DFT results

Formula, Case, Functional, Remark, "Energy difference between final and initial states, E_f − Ei [eV]"
O dangling bond (backed by three Hf) near the interface of amorphous HfO₂ on monolayer MoS₂, "1.4 Å into the amorphous HfO2 from interface 2, total charge 0, reaction: O-H + H′2 → O-H′ + HH′", RPBE, one path at one site in one model; not checked against measurements, 0.00
"unsaturated bond on a Si atom bonded to three other Si atoms, close to the interface of HfO₂ on Si(001)", "0.7 Å into the Si from interface 2, the lower (001) face of Si against HfO2, total charge 0, reaction: Si• + H2S → Si-SH + H", r²SCAN, "one path at one site in one model; the released atom ends up bonded, not free; the reactants have a lower arrangement; not checked against measurements", -0.78
Ga DB backed by three N atoms near the interface of SiO₂ with the polar faces of GaN, "0.7 Å into the GaN from interface 1, the Ga face, (0001), of GaN against SiO2, total charge 0, reaction: Ga• + H2S → Ga-SH + H", HSE06, "one path at one site in one model; the dangling bond's spin starts on another atom; the released atom ends up bonded, not free; not checked against measurements", 0.61
Si dangling bond back-bonded to three C atoms near the SiO₂/4H-SiC(11̄00) interface, "0.2 Å into the 4H-SiC from interface 1, total charge 0, reaction: Si• + HF → Si-F + H", LC-ωPBE, "one path at one site in one model; the released atom ends up bonded, not free; the products have a lower arrangement; not checked against measurements", 0.25
near-interface Al-O bond in amorphous Al₂O₃ on 1L MoS₂, "2.1 Å into the amorphous Al2O3 from interface 1, total charge 0, reaction: among the atoms of Al-O + HF, a step that breaks Al-O, Al-O, Al-O and O-H and forms Al-O, Al-O and O-H", r2SCAN+rVV10, one path at one site in one model; may include a change elsewhere in the stack; not checked against measurements, -0.30
single oxygen vacancy near the interface between (100)-oriented orthorhombic Hf₀.₅Zr₀.₅O₂ and the amorphous SiO₂ beneath it, "0.6 Å into the amorphous SiO2 from interface 1, total charge +2, reaction: H in the O vacancy + H on a nearby anion → the vacancy + H2", HSE06, one path at one site in one model; the products have a lower arrangement; not checked against measurements, 1.70
normal As–As bond in the vicinity of the GaAs(001)/Al₂O₃ interface (GaAs with As termination), "1.0 Å into the GaAs from interface 1, the upper As-terminated (001) face of GaAs against Al2O3, total charge 0, reaction: among the atoms of As-As + HF, a step that breaks As-H and forms As-H", r²SCAN, one path at one site in one model; not checked against measurements, 0.59
an O vacancy near the interface of Al2O3 on Ge(001), "6.0 Å into the amorphous Al2O3 from interface 1, the upper (001) face of Ge against Al2O3, total charge +1, reaction: H in the O vacancy → the vacancy + H on a nearby anion", HISS, one path at one site in one model; an end point may not be fully relaxed; the path dips below its start; the path dips below its end; not checked against measurements, 2.18
gallium dangling bond back-bonded to three nitrogen atoms near the interface of Al₂O₃ with the (0001) surface of Al₀.₂₅Ga₀.₇₅N, "0.9 Å into the Al0.25Ga0.75N from interface 1, the Ga face, (0001), of Al0.25Ga0.75N against Al2O3, total charge 0, reaction: among the atoms of Ga-F + H2O, a step that breaks Ga-F, O-Al, Al-F and O-H and forms O-H, Al-O and Al-F", RPBE, one path at one site in one model; the reactants have a lower arrangement; not checked against measurements, -0.14
an O vacancy near the interface of orthorhombic Hf0.5Zr0.5O2(100) on amorphous Al2O3, "5.9 Å into the orthorhombic Hf0.5Zr0.5O2 from interface 1, total charge 0, reaction: among the atoms of the O vacancy + H2, a step that breaks Zr-H and Hf-H and forms Hf-H", r²SCAN, "one path at one site in one model; the start was held apart, and is no minimum; not checked against measurements", -0.84